| formula | space group | case | functional | remark | result |
|---|---|---|---|---|---|
| untwisted (0°) bilayer of MgCl2 atop ZrS2 with the bottom-to-top stacking sequence AbC BcA | - | sites lettered from the bottom, anions in capitals, strained to a common lattice | optB86b-vdW | not checked against measurements | valence band edge referenced to the upper vacuum level -6.472 eV; vacuum-aligned CBM (top-side vacuum reference) -5.400 eV |
| reaction iPr-amd* → CH3CH(CH3)NCCH3* + CH3CH(CH3)N* on Al-terminated Ni2Al3(10-11) | - | iPr-amd: N,N'-diisopropylacetamidinate | rev-vdW-DF2 | not checked against measurements | reaction energy with each species adsorbed separately -0.87 eV |
| amorphous Ga-Zn oxide (Ga:Zn = 1:5) | - | O atom (bonded to 4 Zn at 1.91 to 2.01 Å), defect-free, quenched sample 5 | HSE06 on r²SCAN geometries | such values missed their lab check; a learned potential made the glass; the sign means little, as η is near 1 | nuclear quadrupole coupling constant C_Q of ¹⁷O -1.15 MHz |
| hydroxylated α-Al2O3(0001), with 15.3 bridging OH per nm² | - | Br atom (in AlBr2; bonded to Al; accepting an H bond from O; one of 2 alike) of the adsorbed product of the step O-H* + AlBr3 → O-AlBr2* + HBr, coverage 0.73 per nm² | HSE06 ΔSCF on r²SCAN+rVV10 geometries | not checked against measurements; the product may have lower forms | Br 3d5/2 XPS chemical shift referenced to the Br atom bonded to Al in the free AlBr3 molecule -3.93 eV |
| fluorinated wurtzite ZnO(10-10) (F coverage 11.9 nm⁻²) | - | F atom (bonded to 2 Zn of the surface) of reacted ClF3 (split into ClF2 (on O and Zn) and F (on Zn)), coverage 0.75 per nm² | r²SCAN ΔSCF on r²SCAN+rVV10 geometries | its lab check passed, but had no case like this; the surface is metastable, as it has a lower form; other products may be lower | binding energy E_b of the fluorine 1s level with respect to the vacuum level of the surface without adsorbates (calibrated to one measured line) 691.28 eV |
| Ca/1H-WSe2 free-standing monolayer with a four-Se vacancy cluster made of two adjacent empty columns (one Ca atom) | - | - | rev-vdW-DF2 on r²SCAN+rVV10 geometries | the same calculation in r2SCAN+rVV10 missed its lab check | binding energy at the most stable site, relative to the free atom (positive = bound) 3.33 eV; relative energy of the deepest site (zero: adatom on pristine sheet) -2.69 eV |
| amorphous InZnO_x (In/Zn = 2/1) | - | Zn atom (bonded to 4 O at 1.94 to 2.16 Å), defect-free, quenched sample 7 | HSE06 on r²SCAN geometries | such values missed their lab check; a learned potential made the glass | ⁶⁷Zn quadrupole coupling constant (C_Q) 24.9 MHz |
| rutile MgF2 | - | magnesium-site lead (PbMg) | r²SCAN with HSE06 band edges | spin-orbit coupling matters here, and is left out; an unsure finite-size correction; the host's gap may be too narrow | (2+/+) level relative to the valence band maximum 2.12 eV; (2+/+) level's depth below the conduction band minimum 7.35 eV |
| In2O3 with an amorphous structure | - | O atom (bonded to 4 In; 2.75 Å from the defect) at an O vacancy holding one H (charge +1; as H on metal; the missing O was bonded to 3 In; nearest metals In at 2.1 Å, In at 2.2 Å, In at 2.3 Å, In at 3.1 Å and In at 3.2 Å) | DFT-r2SCAN | not checked against measurements; a learned potential made the glass; without the cell's charged background, about 0.2 eV higher per unit of positive charge; with the core hole its sign may differ | initial-state O 1s core-level shift (CLS) from the mean O binding energy in the defect-free film 0.42 eV; initial-state ΔBE(O 1s) vs. the same atom without the defect 0.05 eV |
| ordered Hf0.5Zr0.5O2 | Pc, No. 7 | pair made of hafnium-site silicon and a vacant oxygen site (SiHf–VO), polar orthorhombic phase, Hf and Zr in alternate (001) planes, charge 0, at a 3-fold site of O, C1 symmetry | PBEsol at r²SCAN's lattice | the structure may be metastable in r2SCAN | average distance between the defect Si atom and 2 neighboring O atoms 1.721 Å |
| the aqueous oxidation of the Si-H bond of Si(SiH3)3-H (a cluster model of silicon) by HOCl | - | 3 further explicit waters, etchant at 1 mol/L, one-step oxidation | ωB97M-V/C-PCM//B3LYP-D4 | this method missed its lab check | Gibbs energy of the transition state relative to the separated reactants (Si-O forms, H-O forms, Si-H breaks, O-Cl breaks and H transfer, 25 °C) 154.9 kJ/mol |
| cubic BN | - | pair made of nitrogen-site carbon and an interstitial hydrogen atom (C_N–H_i), charge -1, spin 1/2, about Cs symmetry, nucleus: B with 1 H at 1.39 Å, 2 N at 1.51 Å and 1 C at 1.52 Å, with the most spin | r²SCAN on HSE06 geometries | this charge is never the stable one; in a test radical the isotropic part was over 25% off the all-electron value | isotropic component of the boron-11 hyperfine interaction 96.4 MHz; ¹¹B anisotropic hyperfine constant b (A∥ = a + 2b) 37.8 MHz |
| a-In–Ga–Zn–O with cation ratio In:Ga:Zn = 1:1:4 | - | O atom (bonded to 1 In, 1 Ga and 1 Zn; to 1 In, 1 Ga and 2 Zn without the defect; 1.60 Å from the defect) at interstitial H (charge -1; as a hydroxyl; nearest metals Zn at 2.3 Å, Zn at 2.7 Å, Zn at 2.7 Å, Ga at 2.8 Å and In at 2.8 Å) | DFT-r2SCAN | such values missed their lab check; a learned potential made the glass; metals trap two of the electrons, and in HSE06 such forms are almost never as stable as charge +1; includes a lasting rearrangement of the glass | nuclear quadrupole coupling constant C_Q of ¹⁷O 3.13 MHz; asymmetry parameter of the nuclear quadrupole interaction 0.44 |
| amorphous GaZnO_x (Ga/Zn = 1/1) | - | O atom (bonded to 2 Ga and 2 Zn at 1.83 to 2.35 Å), defect-free, quenched sample 8 | HSE06 on r²SCAN geometries | such values missed their lab check; a learned potential made the glass | nuclear quadrupole coupling constant C_Q of ¹⁷O -2.87 MHz |
| reaction TaCl5* + Al* → TaCl4* + AlCl* on Al-terminated Al3Ta(110) precovered with 17.2 Al per nm² | - | 1.4 nm² cell | harmonic transition-state theory on r²SCAN+rVV10//rev-vdW-DF2 | the same calculation in rev-vdW-DF2 missed its lab check on clean surfaces' barriers; an adsorbed state may be short-lived; may be too fast, as any rise to the separated fragments isn't counted | log10 of the forward rate constant in s⁻¹ at 200 °C, per site at unit coverages 10.4; log10 of the forward rate constant in s⁻¹ at 300 °C, per site at unit coverages 11.0; log10 of the forward rate constant in s⁻¹ at 400 °C, per site at unit coverages 11.4 |
| HfO2:Gd (Pca2₁, 6.25% cation-site substitution, 1.56% of O sites vacant for charge balance) | - | (111) film at -2% biaxial strain, one quasi-random Hf30Gd2O63 cell, uniform polarization reversal with the polar and spacer layers swapping roles | r²SCAN+rVV10 | - | mean anion shift relative to the cation sublattice 0.568 Å; path-averaged effective charge of an anion -1.95 e |
| interstitial hydrogen near the GeO2/Ge(110) heterointerface | - | 4.8 Å into the amorphous GeO2 from interface 2, bonded to 1 O at charge +1, bonded to 1 O at charge -1 | DFT-HSE06 | one site in one model; one charge is only metastable; the H stays a proton, with its electrons on the stack's own atoms; its depth differs with its charge; this method missed its lab check; includes rebonding | configuration coordinate displacement ΔQ for the +1/-1 transition 15.3 amu^½ Å |
| amorphous InZnO_x (In/Zn = 5/1) | - | O atom (bonded to 3 In; 2.69 Å from the defect) at interstitial H (charge +1; as a hydroxyl; nearest metals In at 2.6 Å, In at 2.7 Å, In at 2.8 Å, In at 2.9 Å and In at 3.1 Å) | HSE06 on r²SCAN geometries | such values missed their lab check; a learned potential made the glass | nuclear quadrupole coupling constant C_Q of ¹⁷O 5.36 MHz |
| CuAu-type In0.5Ga0.5As | - | gallium-site copper (CuGa), net spin 1 μB at charge -1 and 0 μB at charge -2 | DD-r²SCAN | - | (-/2-) level relative to the valence band maximum 0.53 eV; (-/2-) level's depth below the conduction band minimum 0.12 eV |
| the product complex of the gas-phase ligand exchange MoO2F2 + TiCl4 → MoO2ClF + TiCl3F | - | singlet | ωB97X-D3(BJ) | - | scissile Mo–F bond distance 2.03 Å; MBO(Mo–F) for the bond broken during the reaction 0.45; scissile Ti–Cl bond distance 4.53 Å; MBO(Ti–Cl) for the bond broken during the reaction 0.00; Mo-Cl bond distance (bond that forms during the reaction) 2.25 Å; Mo-Cl MBO (bond formed on reaction) 1.10 |
| gaseous InHCl | - | name: chlorohydridoindium | G0W0@ωB97X-D3(BJ)//ωB97X-D3(BJ) | not checked against measurements | binding energy of occupied level 1 counted down from the HOMO, degenerate levels counted once 8.5 eV; binding energy of occupied level 2 counted down from the HOMO, degenerate levels counted once 11.1 eV; binding energy of occupied level 3 counted down from the HOMO, degenerate levels counted once 11.3 eV; binding energy of occupied level 4 counted down from the HOMO, degenerate levels counted once 12.1 eV; binding energy of occupied level 5 counted down from the HOMO, degenerate levels counted once 13.9 eV; binding energy of occupied level 6 counted down from the HOMO, degenerate levels counted once 14.6 eV |
| gas-phase SiH4 activation by Pt(CH2CHCH2)2 through oxidative addition to yield PtH(CH2CHCH2)2(SiH3) | - | - | CCSD(T)//ωB97X-D3(BJ) | the same calculation in ωB97M-V missed its lab check on transition metals' reaction enthalpies | 298 K reaction enthalpy -15.7 kJ/mol |
| a-In–Ga–Zn–O with cation ratio In:Ga:Zn = 3:1:2 | - | Ga atom (bonded to 5 O; 3.23 Å from the defect) at an O vacancy with one H 3.6 Å away (charge -1; as H on metal; the missing O was bonded to 3 In and 1 Ga; the metals nearest to the vacant site are Zn at 1.5 Å, Ga at 1.6 Å, In at 2.5 Å, Zn at 2.8 Å and Zn at 3.5 Å) | DFT-r2SCAN | not checked against measurements; a learned potential made the glass; it may ionize in a larger cell; metals trap two of the electrons, and in HSE06 such forms are almost never as stable as charge +1; without the cell's charged background, about 0.2 eV higher per unit of positive charge; with the core hole its sign may differ | initial-state Ga 1s core-level shift (CLS) from the mean Ga binding energy in the defect-free film -0.08 eV; initial-state ΔBE(Ga 1s) vs. the same atom without the defect -0.04 eV |
| w-AlN | - | nitrogen-site carbon (CN), charge +5, C relaxed off the site, like an interstitial beside a vacancy, no free-carrier scattering, averaged over directions | PBEsol (partly with r²SCAN force constants) + T-matrix and Boltzmann transport | the same calculation in r2SCAN missed its lab check on dopants that give free carriers; the defect's scattering is probably a little low | defect concentration n_d that lowers κ_L by 10% at 300 K 1.9e+18 cm⁻³; defect concentration n_d that lowers κ_L by 50% at 300 K 2.5e+19 cm⁻³ |